Calculated properties

crystal, symmetry, method, formation energy [eV per atom]
K2Fr2OI2, No. 139, r2SCAN+D3(BJ)-ATM, -1.63
Sn2Ge9Si, No. 156, PBEsol, 0.05
Nb2Ru, P4/mmm, LDA, -0.16
Sr3CaAg6In2 intermetallic, No. 6, GAM, -0.09
Re2SSe3, No. 164, rVV10, -0.04
Be3CdZn2Te6, P3m1, OFR2, -0.41
yttrium scandium aluminum nitride YScAl2N4, No. 12, r2SCAN, -1.62
CaCdLaAg, P4mm, r2SCAN, -0.32